Relaxed structures from a DFT study of these cases:
- the etch step (*Si)2(*SiH)SiH + H2O2(g) → (*Si)2SiH(OH) + *SiH(OH) (H2O2 breaking the Si-Si dimer bond; biaxially strained by -2%) on Si(100)-(2×1), with one H on each dimer atom
- the etch step H2O2(g) → H2O (near the surface, with no covalent bond to it) + O (on a further Si and a further Si), with the surface's Si-Si parted (the first reaction of H2O2 near the Si-Si dimer bond of (*Si)2(*SiH)SiH; biaxially strained by -2%) on Si(100)-(2×1), with one H on each dimer atom

They can include metastable forms, forms that only their symmetry keeps from distorting, and reference structures, such as a clean host or a free molecule. Many lattices were held, and may come from another functional. Learned potentials proposed many of the starting structures, and made any amorphous part.

A slab (26 H, 2 O and 56 Si atoms), relaxed in r2SCAN+rVV10 with the first 32 atoms held:
84
Lattice="10.6541 0 0 0 10.6541 0 0 0 27.5" pbc="T T F"
H 0.79 0.79 6.005
H 6.115 0.787 6
H 1.874 1.874 6.005
H 7.203 1.876 6
H 3.453 3.453 6.005
H 8.778 3.451 6
H 4.537 4.537 6.005
H 9.867 4.54 6
H 0.787 6.115 6
H 6.117 6.117 6.005
H 1.876 7.203 6
H 7.201 7.201 6.005
H 3.451 8.778 6
H 8.78 8.78 6.005
H 4.54 9.867 6
H 9.864 9.864 6.005
Si 0 0 6.928
Si 5.327 0 6.928
Si 2.663 2.663 6.928
Si 7.99 2.663 6.928
Si 0 5.327 6.928
Si 5.327 5.327 6.928
Si 2.663 7.99 6.928
Si 7.99 7.99 6.928
Si 3.995 1.332 8.287
Si 9.322 1.332 8.287
Si 1.332 3.995 8.287
Si 6.659 3.995 8.287
Si 3.995 6.659 8.287
Si 9.322 6.659 8.287
Si 1.332 9.322 8.287
Si 6.659 9.322 8.287
Si 7.965 0.023 9.663
Si 5.348 2.641 9.665
Si 10.633 2.686 9.664
Si 2.641 5.348 9.664
Si 8.016 5.303 9.663
Si 0.023 7.966 9.663
Si 5.304 8.015 9.664
Si 2.687 10.633 9.665
Si 1.335 1.334 10.966
Si 3.992 3.992 10.966
Si 6.661 6.659 10.959
Si 9.32 9.321 10.959
Si 6.656 1.331 11.117
Si 9.324 3.994 11.116
Si 1.332 6.656 11.116
Si 3.996 9.326 11.118
Si 2.667 2.66 12.315
Si 5.33 5.326 12.294
Si 7.99 7.99 12.3
Si 10.653 10.651 12.294
Si 5.324 0.003 12.538
Si 7.989 2.664 12.527
Si 0.001 5.325 12.533
Si 2.663 7.991 12.527
Si 9.385 1.258 13.79
Si 3.929 1.4 13.821
Si 1.397 3.926 13.811
Si 6.588 4.061 13.794
Si 4.068 6.594 13.788
Si 9.254 6.726 13.798
Si 6.726 9.253 13.8
Si 1.262 9.39 13.793
Si 0.479 2.166 15.039
Si 3.162 4.843 15.034
Si 7.507 5.806 15.042
Si 5.812 7.503 15.044
Si 10.171 8.473 15.043
Si 8.474 10.169 15.045
Si 2.179 0.47 15.055
Si 4.858 3.147 15.064
H 2.552 0.046 16.433
H 0.046 2.556 16.417
H 5.285 2.775 16.441
H 2.761 5.304 16.403
H 7.904 5.407 16.424
H 5.409 7.896 16.426
H 10.571 8.078 16.425
H 8.08 10.571 16.427
O 2.725 2.614 17.531
H 1.8 2.548 17.812
H 3.283 4.37 17.927
O 3.236 3.578 18.489

A slab (26 H, 2 O and 56 Si atoms), relaxed in r2SCAN+rVV10 with the first 32 atoms held:
84
Lattice="10.6541 0 0 0 10.6541 0 0 0 27.5" pbc="T T F"
H 0.79 0.79 6.005
H 6.115 0.787 6
H 1.874 1.874 6.005
H 7.203 1.876 6
H 3.453 3.453 6.005
H 8.778 3.451 6
H 4.537 4.537 6.005
H 9.867 4.54 6
H 0.787 6.115 6
H 6.117 6.117 6.005
H 1.876 7.203 6
H 7.201 7.201 6.005
H 3.451 8.778 6
H 8.78 8.78 6.005
H 4.54 9.867 6
H 9.864 9.864 6.005
Si 0 0 6.928
Si 5.327 0 6.928
Si 2.663 2.663 6.928
Si 7.99 2.663 6.928
Si 0 5.327 6.928
Si 5.327 5.327 6.928
Si 2.663 7.99 6.928
Si 7.99 7.99 6.928
Si 3.995 1.332 8.287
Si 9.322 1.332 8.287
Si 1.332 3.995 8.287
Si 6.659 3.995 8.287
Si 3.995 6.659 8.287
Si 9.322 6.659 8.287
Si 1.332 9.322 8.287
Si 6.659 9.322 8.287
Si 7.968 0.024 9.665
Si 5.35 2.641 9.665
Si 10.631 2.686 9.664
Si 2.642 5.349 9.664
Si 8.014 5.303 9.664
Si 0.023 7.968 9.664
Si 5.305 8.012 9.664
Si 2.687 10.63 9.663
Si 1.332 1.331 10.961
Si 3.997 3.997 10.965
Si 6.659 6.657 10.964
Si 9.322 9.322 10.963
Si 6.659 1.333 11.118
Si 9.321 3.994 11.116
Si 1.333 6.658 11.116
Si 3.996 9.321 11.116
Si 0 0 12.3
Si 2.664 2.661 12.298
Si 5.333 5.324 12.307
Si 7.99 7.99 12.301
Si 5.327 0 12.53
Si 7.989 2.666 12.535
Si 10.651 5.329 12.528
Si 2.665 7.989 12.532
Si 9.389 1.262 13.799
Si 3.929 1.401 13.797
Si 1.39 3.921 13.792
Si 6.594 4.065 13.814
Si 4.069 6.593 13.802
Si 9.248 6.722 13.8
Si 6.724 9.252 13.798
Si 1.264 9.389 13.799
Si 2.182 0.482 15.043
Si 0.483 2.175 15.046
Si 3.149 4.829 15.024
Si 10.169 8.471 15.042
Si 8.472 10.168 15.045
Si 4.85 3.137 15.056
Si 7.512 5.81 15.067
Si 5.818 7.506 15.054
H 2.579 0.086 16.426
H 0.089 2.578 16.428
H 5.231 2.733 16.436
H 2.729 5.233 16.408
H 7.933 5.417 16.44
H 5.406 7.925 16.426
H 10.566 8.076 16.425
H 8.076 10.566 16.428
H 4.306 5.69 17.482
O 5.219 5.601 17.804
O 5.095 4.388 18.6
H 5.188 4.761 19.488

A slab (26 H, 2 O and 56 Si atoms), relaxed in r2SCAN+rVV10 with the first 32 atoms held:
84
Lattice="10.6541 0 0 0 10.6541 0 0 0 27.5" pbc="T T F"
H 0.79 0.79 6.005
H 6.115 0.787 6
H 1.874 1.874 6.005
H 7.203 1.876 6
H 3.453 3.453 6.005
H 8.778 3.451 6
H 4.537 4.537 6.005
H 9.867 4.54 6
H 0.787 6.115 6
H 6.117 6.117 6.005
H 1.876 7.203 6
H 7.201 7.201 6.005
H 3.451 8.778 6
H 8.78 8.78 6.005
H 4.54 9.867 6
H 9.864 9.864 6.005
Si 0 0 6.928
Si 5.327 0 6.928
Si 2.663 2.663 6.928
Si 7.99 2.663 6.928
Si 0 5.327 6.928
Si 5.327 5.327 6.928
Si 2.663 7.99 6.928
Si 7.99 7.99 6.928
Si 3.995 1.332 8.287
Si 9.322 1.332 8.287
Si 1.332 3.995 8.287
Si 6.659 3.995 8.287
Si 3.995 6.659 8.287
Si 9.322 6.659 8.287
Si 1.332 9.322 8.287
Si 6.659 9.322 8.287
Si 7.967 0.022 9.664
Si 5.348 2.64 9.664
Si 10.633 2.686 9.664
Si 2.641 5.348 9.664
Si 8.015 5.304 9.663
Si 0.024 7.965 9.663
Si 5.304 8.016 9.663
Si 2.686 10.633 9.665
Si 1.334 1.333 10.966
Si 3.991 3.992 10.965
Si 6.658 6.659 10.958
Si 9.32 9.318 10.959
Si 6.655 1.331 11.115
Si 9.325 3.996 11.116
Si 1.331 6.656 11.117
Si 3.994 9.324 11.117
Si 2.662 2.663 12.314
Si 5.326 5.328 12.293
Si 7.989 7.988 12.3
Si 10.651 10.651 12.295
Si 5.322 0.002 12.535
Si 7.988 2.665 12.522
Si 0.004 5.323 12.536
Si 2.664 7.988 12.529
Si 9.386 1.263 13.787
Si 3.933 1.405 13.816
Si 1.402 3.929 13.817
Si 6.585 4.059 13.788
Si 4.059 6.586 13.795
Si 9.253 6.723 13.799
Si 6.723 9.252 13.797
Si 1.259 9.387 13.794
Si 2.168 0.484 15.039
Si 0.467 2.179 15.049
Si 7.502 5.804 15.037
Si 5.809 7.501 15.039
Si 10.164 8.477 15.042
Si 8.47 10.173 15.037
Si 4.857 3.149 15.066
Si 3.157 4.843 15.059
H 2.548 0.054 16.421
H 0.034 2.555 16.424
H 5.31 2.758 16.428
H 2.758 5.284 16.427
H 7.895 5.406 16.422
H 5.413 7.896 16.422
H 10.56 8.088 16.428
H 8.077 10.571 16.42
O 2.673 2.656 17.514
H 2.669 1.763 17.89
O 3.487 3.356 18.497
H 2.857 4.037 18.771

A slab (26 H, 2 O and 56 Si atoms), relaxed in r2SCAN+rVV10 with the first 32 atoms held:
84
Lattice="10.6541 0 0 0 10.6541 0 0 0 27.5" pbc="T T F"
H 0.79 0.79 6.005
H 6.115 0.787 6
H 1.874 1.874 6.005
H 7.203 1.876 6
H 3.453 3.453 6.005
H 8.778 3.451 6
H 4.537 4.537 6.005
H 9.867 4.54 6
H 0.787 6.115 6
H 6.117 6.117 6.005
H 1.876 7.203 6
H 7.201 7.201 6.005
H 3.451 8.778 6
H 8.78 8.78 6.005
H 4.54 9.867 6
H 9.864 9.864 6.005
Si 0 0 6.928
Si 5.327 0 6.928
Si 2.663 2.663 6.928
Si 7.99 2.663 6.928
Si 0 5.327 6.928
Si 5.327 5.327 6.928
Si 2.663 7.99 6.928
Si 7.99 7.99 6.928
Si 3.995 1.332 8.287
Si 9.322 1.332 8.287
Si 1.332 3.995 8.287
Si 6.659 3.995 8.287
Si 3.995 6.659 8.287
Si 9.322 6.659 8.287
Si 1.332 9.322 8.287
Si 6.659 9.322 8.287
Si 7.966 0.024 9.663
Si 5.348 2.641 9.664
Si 10.632 2.687 9.665
Si 2.64 5.349 9.664
Si 8.014 5.304 9.664
Si 0.023 7.966 9.663
Si 5.304 8.015 9.664
Si 2.686 10.633 9.665
Si 1.335 1.336 10.966
Si 3.993 3.995 10.965
Si 6.658 6.658 10.961
Si 9.32 9.32 10.957
Si 6.656 1.332 11.115
Si 9.324 3.995 11.118
Si 1.33 6.656 11.116
Si 3.994 9.325 11.117
Si 2.661 2.669 12.312
Si 5.327 5.327 12.299
Si 7.989 7.991 12.298
Si 10.652 10.652 12.293
Si 5.323 0.003 12.533
Si 7.987 2.664 12.527
Si 0.003 5.325 12.536
Si 2.665 7.987 12.528
Si 9.386 1.26 13.787
Si 3.931 1.408 13.809
Si 1.402 3.933 13.818
Si 6.585 4.058 13.798
Si 4.058 6.583 13.798
Si 9.251 6.724 13.797
Si 6.723 9.253 13.797
Si 1.257 9.382 13.79
Si 2.166 0.484 15.026
Si 0.467 2.181 15.045
Si 7.503 5.807 15.042
Si 5.806 7.504 15.04
Si 10.164 8.473 15.043
Si 8.471 10.171 15.039
Si 4.846 3.153 15.065
Si 3.15 4.848 15.07
H 2.556 0.064 16.412
H 0.041 2.551 16.424
H 5.28 2.747 16.431
H 2.759 5.287 16.437
H 7.901 5.413 16.425
H 5.412 7.905 16.423
H 10.567 8.081 16.425
H 8.078 10.573 16.423
H 2.761 1.734 17.649
O 2.556 2.68 17.597
O 3.544 3.225 18.517
H 2.956 3.558 19.21

A slab (26 H, 2 O and 56 Si atoms), relaxed in r2SCAN+rVV10 with the first 32 atoms held:
84
Lattice="10.6541 0 0 0 10.6541 0 0 0 27.5" pbc="T T F"
H 0.79 0.79 6.005
H 6.115 0.787 6
H 1.874 1.874 6.005
H 7.203 1.876 6
H 3.453 3.453 6.005
H 8.778 3.451 6
H 4.537 4.537 6.005
H 9.867 4.54 6
H 0.787 6.115 6
H 6.117 6.117 6.005
H 1.876 7.203 6
H 7.201 7.201 6.005
H 3.451 8.778 6
H 8.78 8.78 6.005
H 4.54 9.867 6
H 9.864 9.864 6.005
Si 0 0 6.928
Si 5.327 0 6.928
Si 2.663 2.663 6.928
Si 7.99 2.663 6.928
Si 0 5.327 6.928
Si 5.327 5.327 6.928
Si 2.663 7.99 6.928
Si 7.99 7.99 6.928
Si 3.995 1.332 8.287
Si 9.322 1.332 8.287
Si 1.332 3.995 8.287
Si 6.659 3.995 8.287
Si 3.995 6.659 8.287
Si 9.322 6.659 8.287
Si 1.332 9.322 8.287
Si 6.659 9.322 8.287
Si 7.966 0.023 9.663
Si 5.349 2.641 9.665
Si 10.633 2.687 9.664
Si 2.641 5.349 9.665
Si 8.015 5.304 9.664
Si 0.023 7.966 9.664
Si 5.305 8.015 9.664
Si 2.687 10.632 9.664
Si 1.335 1.334 10.964
Si 3.994 3.994 10.965
Si 6.661 6.66 10.96
Si 9.319 9.319 10.958
Si 6.659 1.331 11.119
Si 9.326 3.996 11.116
Si 1.332 6.658 11.118
Si 3.998 9.326 11.117
Si 2.667 2.662 12.312
Si 5.33 5.328 12.296
Si 7.991 7.99 12.302
Si 10.651 10.652 12.291
Si 5.326 0.004 12.537
Si 7.992 2.668 12.528
Si 0.003 5.326 12.535
Si 2.665 7.992 12.527
Si 9.387 1.26 13.79
Si 3.931 1.402 13.817
Si 1.398 3.925 13.811
Si 6.592 4.066 13.795
Si 4.069 6.596 13.792
Si 9.256 6.727 13.801
Si 6.727 9.254 13.801
Si 1.262 9.392 13.788
Si 2.179 0.472 15.049
Si 0.48 2.167 15.042
Si 3.163 4.842 15.035
Si 7.509 5.809 15.046
Si 5.813 7.505 15.047
Si 10.175 8.476 15.043
Si 8.476 10.17 15.045
Si 4.861 3.146 15.062
H 2.555 0.038 16.423
H 0.046 2.556 16.419
H 5.285 2.772 16.438
H 2.763 5.299 16.406
H 7.901 5.408 16.429
H 5.41 7.9 16.429
H 10.579 8.081 16.424
H 8.083 10.572 16.427
O 2.755 2.576 17.542
H 1.876 2.429 17.92
H 3.251 4.347 17.948
O 3.301 3.538 18.483

A slab (26 H, 2 O and 56 Si atoms), relaxed in r2SCAN+rVV10 with the first 32 atoms held:
84
Lattice="10.6541 0 0 0 10.6541 0 0 0 27.5" pbc="T T F"
H 0.79 0.79 6.005
H 6.115 0.787 6
H 1.874 1.874 6.005
H 7.203 1.876 6
H 3.453 3.453 6.005
H 8.778 3.451 6
H 4.537 4.537 6.005
H 9.867 4.54 6
H 0.787 6.115 6
H 6.117 6.117 6.005
H 1.876 7.203 6
H 7.201 7.201 6.005
H 3.451 8.778 6
H 8.78 8.78 6.005
H 4.54 9.867 6
H 9.864 9.864 6.005
Si 0 0 6.928
Si 5.327 0 6.928
Si 2.663 2.663 6.928
Si 7.99 2.663 6.928
Si 0 5.327 6.928
Si 5.327 5.327 6.928
Si 2.663 7.99 6.928
Si 7.99 7.99 6.928
Si 3.995 1.332 8.287
Si 9.322 1.332 8.287
Si 1.332 3.995 8.287
Si 6.659 3.995 8.287
Si 3.995 6.659 8.287
Si 9.322 6.659 8.287
Si 1.332 9.322 8.287
Si 6.659 9.322 8.287
Si 7.976 0.019 9.664
Si 5.34 2.645 9.664
Si 10.632 2.687 9.665
Si 2.645 5.34 9.664
Si 8.014 5.305 9.663
Si 0.019 7.976 9.664
Si 5.305 8.014 9.663
Si 2.688 10.631 9.665
Si 1.335 1.334 10.964
Si 3.983 3.983 10.984
Si 6.659 6.659 10.961
Si 9.333 9.333 10.981
Si 6.658 1.332 11.097
Si 9.324 3.997 11.116
Si 1.332 6.658 11.096
Si 3.998 9.323 11.117
Si 0.019 0.019 12.326
Si 2.648 2.645 12.337
Si 5.326 5.325 12.298
Si 7.992 7.992 12.301
Si 5.342 0.002 12.52
Si 7.971 2.67 12.513
Si 0.002 5.343 12.519
Si 2.669 7.97 12.514
Si 9.353 1.27 13.789
Si 3.961 1.394 13.811
Si 1.395 3.959 13.807
Si 6.58 4.06 13.797
Si 4.062 6.58 13.798
Si 9.252 6.727 13.799
Si 6.727 9.251 13.8
Si 1.272 9.354 13.789
Si 7.505 5.806 15.041
Si 5.808 7.503 15.043
Si 2.418 0.231 15.12
Si 0.232 2.417 15.116
Si 4.853 3.15 15.077
Si 3.155 4.845 15.071
Si 10.168 8.47 15.05
Si 8.471 10.165 15.051
O 1.312 1.313 15.75
H 10.239 3.064 16.291
H 3.062 10.237 16.294
H 5.295 2.755 16.441
H 2.753 5.29 16.433
H 7.903 5.407 16.423
H 5.409 7.902 16.424
H 10.572 8.07 16.43
H 8.075 10.569 16.431
H 2.119 2.095 17.32
O 2.793 2.589 17.81
H 2.384 2.798 18.654

A slab (26 H, 2 O and 56 Si atoms), relaxed in r2SCAN+rVV10 with the first 32 atoms held:
84
Lattice="10.6541 0 0 0 10.6541 0 0 0 27.5" pbc="T T F"
H 0.79 0.79 6.005
H 6.115 0.787 6
H 1.874 1.874 6.005
H 7.203 1.876 6
H 3.453 3.453 6.005
H 8.778 3.451 6
H 4.537 4.537 6.005
H 9.867 4.54 6
H 0.787 6.115 6
H 6.117 6.117 6.005
H 1.876 7.203 6
H 7.201 7.201 6.005
H 3.451 8.778 6
H 8.78 8.78 6.005
H 4.54 9.867 6
H 9.864 9.864 6.005
Si 0 0 6.928
Si 5.327 0 6.928
Si 2.663 2.663 6.928
Si 7.99 2.663 6.928
Si 0 5.327 6.928
Si 5.327 5.327 6.928
Si 2.663 7.99 6.928
Si 7.99 7.99 6.928
Si 3.995 1.332 8.287
Si 9.322 1.332 8.287
Si 1.332 3.995 8.287
Si 6.659 3.995 8.287
Si 3.995 6.659 8.287
Si 9.322 6.659 8.287
Si 1.332 9.322 8.287
Si 6.659 9.322 8.287
Si 7.966 0.023 9.664
Si 5.348 2.64 9.665
Si 10.634 2.685 9.664
Si 2.641 5.348 9.664
Si 8.016 5.303 9.663
Si 0.024 7.965 9.663
Si 5.304 8.015 9.664
Si 2.687 10.632 9.664
Si 1.334 1.333 10.966
Si 3.992 3.992 10.966
Si 6.66 6.658 10.958
Si 9.32 9.319 10.959
Si 6.656 1.331 11.117
Si 9.325 3.993 11.116
Si 1.333 6.656 11.116
Si 3.996 9.325 11.117
Si 2.666 2.66 12.313
Si 5.329 5.326 12.294
Si 7.99 7.989 12.299
Si 10.653 10.65 12.295
Si 5.324 0.002 12.537
Si 7.99 2.664 12.527
Si 0.002 5.325 12.533
Si 2.663 7.991 12.526
Si 9.386 1.258 13.791
Si 3.929 1.4 13.819
Si 1.398 3.926 13.812
Si 6.588 4.061 13.793
Si 4.068 6.595 13.789
Si 9.254 6.725 13.798
Si 6.727 9.252 13.799
Si 1.262 9.389 13.793
Si 0.48 2.165 15.04
Si 3.162 4.843 15.034
Si 7.508 5.805 15.041
Si 5.813 7.503 15.044
Si 10.172 8.473 15.042
Si 8.474 10.168 15.045
Si 2.18 0.469 15.055
Si 4.858 3.146 15.063
H 2.555 0.044 16.433
H 0.046 2.555 16.419
H 5.284 2.772 16.439
H 2.763 5.3 16.405
H 7.904 5.405 16.423
H 5.41 7.897 16.426
H 10.572 8.077 16.424
H 8.079 10.569 16.426
O 2.72 2.61 17.545
H 1.791 2.561 17.817
H 3.305 4.358 17.93
O 3.237 3.573 18.5

A slab (26 H, 2 O and 56 Si atoms), relaxed in r2SCAN+rVV10 with the first 32 atoms held:
84
Lattice="10.6541 0 0 0 10.6541 0 0 0 27.5" pbc="T T F"
H 0.79 0.79 6.005
H 6.115 0.787 6
H 1.874 1.874 6.005
H 7.203 1.876 6
H 3.453 3.453 6.005
H 8.778 3.451 6
H 4.537 4.537 6.005
H 9.867 4.54 6
H 0.787 6.115 6
H 6.117 6.117 6.005
H 1.876 7.203 6
H 7.201 7.201 6.005
H 3.451 8.778 6
H 8.78 8.78 6.005
H 4.54 9.867 6
H 9.864 9.864 6.005
Si 0 0 6.928
Si 5.327 0 6.928
Si 2.663 2.663 6.928
Si 7.99 2.663 6.928
Si 0 5.327 6.928
Si 5.327 5.327 6.928
Si 2.663 7.99 6.928
Si 7.99 7.99 6.928
Si 3.995 1.332 8.287
Si 9.322 1.332 8.287
Si 1.332 3.995 8.287
Si 6.659 3.995 8.287
Si 3.995 6.659 8.287
Si 9.322 6.659 8.287
Si 1.332 9.322 8.287
Si 6.659 9.322 8.287
Si 7.968 0.023 9.664
Si 5.35 2.641 9.664
Si 10.631 2.686 9.663
Si 2.642 5.349 9.664
Si 8.014 5.303 9.663
Si 0.024 7.967 9.664
Si 5.305 8.012 9.664
Si 2.687 10.63 9.663
Si 1.331 1.329 10.961
Si 3.997 3.996 10.965
Si 6.659 6.657 10.962
Si 9.322 9.321 10.962
Si 6.66 1.333 11.117
Si 9.321 3.993 11.116
Si 1.334 6.658 11.117
Si 3.996 9.32 11.116
Si 2.663 2.66 12.297
Si 5.333 5.324 12.306
Si 7.991 7.988 12.3
Si 0 10.652 12.301
Si 7.99 2.665 12.535
Si 10.651 5.328 12.528
Si 2.665 7.989 12.532
Si 5.328 10.652 12.528
Si 9.389 1.261 13.799
Si 3.929 1.399 13.794
Si 1.391 3.921 13.792
Si 6.594 4.064 13.811
Si 4.07 6.593 13.802
Si 9.249 6.721 13.799
Si 6.725 9.251 13.797
Si 1.264 9.388 13.8
Si 2.184 0.482 15.044
Si 0.484 2.175 15.046
Si 3.151 4.827 15.023
Si 10.168 8.471 15.042
Si 8.472 10.168 15.045
Si 4.85 3.134 15.053
Si 7.513 5.808 15.066
Si 5.819 7.506 15.054
H 2.583 0.087 16.426
H 0.089 2.576 16.428
H 5.232 2.729 16.434
H 2.735 5.231 16.408
H 7.935 5.414 16.438
H 5.407 7.928 16.425
H 10.566 8.075 16.425
H 8.074 10.565 16.428
H 4.321 5.672 17.473
O 5.243 5.601 17.771
O 5.16 4.397 18.586
H 5.276 4.782 19.466

A slab (26 H, 2 O and 56 Si atoms), relaxed in r2SCAN+rVV10 with the first 32 atoms held:
84
Lattice="10.6541 0 0 0 10.6541 0 0 0 27.5" pbc="T T F"
H 0.79 0.79 6.005
H 6.115 0.787 6
H 1.874 1.874 6.005
H 7.203 1.876 6
H 3.453 3.453 6.005
H 8.778 3.451 6
H 4.537 4.537 6.005
H 9.867 4.54 6
H 0.787 6.115 6
H 6.117 6.117 6.005
H 1.876 7.203 6
H 7.201 7.201 6.005
H 3.451 8.778 6
H 8.78 8.78 6.005
H 4.54 9.867 6
H 9.864 9.864 6.005
Si 0 0 6.928
Si 5.327 0 6.928
Si 2.663 2.663 6.928
Si 7.99 2.663 6.928
Si 0 5.327 6.928
Si 5.327 5.327 6.928
Si 2.663 7.99 6.928
Si 7.99 7.99 6.928
Si 3.995 1.332 8.287
Si 9.322 1.332 8.287
Si 1.332 3.995 8.287
Si 6.659 3.995 8.287
Si 3.995 6.659 8.287
Si 9.322 6.659 8.287
Si 1.332 9.322 8.287
Si 6.659 9.322 8.287
Si 7.966 0.023 9.663
Si 5.349 2.64 9.664
Si 10.634 2.685 9.664
Si 2.641 5.348 9.664
Si 8.016 5.303 9.663
Si 0.024 7.966 9.663
Si 5.305 8.015 9.663
Si 2.688 10.632 9.664
Si 1.334 1.332 10.965
Si 3.993 3.992 10.965
Si 6.661 6.659 10.958
Si 9.321 9.32 10.959
Si 6.657 1.331 11.116
Si 9.325 3.993 11.116
Si 1.333 6.656 11.116
Si 3.997 9.324 11.117
Si 2.666 2.659 12.312
Si 5.33 5.327 12.293
Si 7.991 7.988 12.3
Si -0.001 10.65 12.294
Si 5.326 0.002 12.536
Si 7.991 2.663 12.525
Si 0.003 5.324 12.533
Si 2.663 7.99 12.525
Si 9.387 1.258 13.79
Si 3.93 1.398 13.818
Si 1.399 3.925 13.811
Si 6.59 4.061 13.79
Si 4.068 6.594 13.789
Si 9.256 6.725 13.799
Si 6.728 9.253 13.8
Si 1.264 9.389 13.791
Si 0.481 2.165 15.041
Si 3.164 4.843 15.035
Si 7.508 5.804 15.041
Si 5.814 7.503 15.044
Si 10.173 8.474 15.042
Si 8.476 10.17 15.046
Si 2.181 0.468 15.054
Si 4.86 3.146 15.059
H 2.559 0.039 16.429
H 0.049 2.555 16.42
H 5.288 2.77 16.434
H 2.769 5.296 16.409
H 7.901 5.401 16.423
H 5.412 7.901 16.426
H 10.575 8.08 16.423
H 8.085 10.574 16.428
O 2.724 2.585 17.536
H 1.802 2.553 17.832
H 3.362 4.311 17.936
O 3.29 3.518 18.493

A slab (26 H, 2 O and 56 Si atoms), relaxed in r2SCAN+rVV10 with the first 32 atoms held:
84
Lattice="10.6541 0 0 0 10.6541 0 0 0 27.5" pbc="T T F"
H 0.79 0.79 6.005
H 6.115 0.787 6
H 1.874 1.874 6.005
H 7.203 1.876 6
H 3.453 3.453 6.005
H 8.778 3.451 6
H 4.537 4.537 6.005
H 9.867 4.54 6
H 0.787 6.115 6
H 6.117 6.117 6.005
H 1.876 7.203 6
H 7.201 7.201 6.005
H 3.451 8.778 6
H 8.78 8.78 6.005
H 4.54 9.867 6
H 9.864 9.864 6.005
Si 0 0 6.928
Si 5.327 0 6.928
Si 2.663 2.663 6.928
Si 7.99 2.663 6.928
Si 0 5.327 6.928
Si 5.327 5.327 6.928
Si 2.663 7.99 6.928
Si 7.99 7.99 6.928
Si 3.995 1.332 8.287
Si 9.322 1.332 8.287
Si 1.332 3.995 8.287
Si 6.659 3.995 8.287
Si 3.995 6.659 8.287
Si 9.322 6.659 8.287
Si 1.332 9.322 8.287
Si 6.659 9.322 8.287
Si 7.969 0.021 9.663
Si 5.353 2.637 9.665
Si 10.653 2.676 9.663
Si 7.992 5.314 9.663
Si 2.636 5.355 9.666
Si 0.023 7.967 9.663
Si 5.314 7.994 9.664
Si 2.677 10.652 9.664
Si 1.36 1.36 11.01
Si 3.995 3.996 10.955
Si 6.63 6.631 11.009
Si 9.323 9.321 10.963
Si 6.662 1.329 11.118
Si 9.325 3.998 11.066
Si 1.329 6.663 11.122
Si 3.993 9.32 11.07
Si 0.006 0.003 12.301
Si 7.986 7.984 12.302
Si 2.702 2.716 12.366
Si 5.277 5.287 12.365
Si 8.026 2.673 12.493
Si 10.626 5.314 12.5
Si 2.678 8.016 12.504
Si 5.317 10.624 12.497
Si 9.397 1.269 13.792
Si 3.944 1.36 13.802
Si 1.368 3.965 13.816
Si 6.633 4.04 13.795
Si 4.026 6.615 13.82
Si 9.253 6.721 13.794
Si 6.719 9.248 13.793
Si 1.271 9.393 13.794
Si 10.167 8.478 15.031
Si 8.478 10.166 15.024
Si 2.176 0.483 15.06
Si 0.481 2.186 15.053
Si 5.519 2.468 15.11
Si 7.506 5.812 15.052
Si 5.804 7.507 15.054
Si 2.477 5.507 15.187
H 6.546 1.468 15.517
H 1.457 6.537 15.523
H 2.569 0.082 16.442
H 0.077 2.564 16.438
H 7.901 5.415 16.437
H 5.43 7.913 16.44
H 10.533 8.112 16.428
H 8.106 10.539 16.42
O 4.867 3.049 16.545
H 3.669 4.239 16.633
O 3.007 4.959 16.633
H 5.489 3.143 17.274
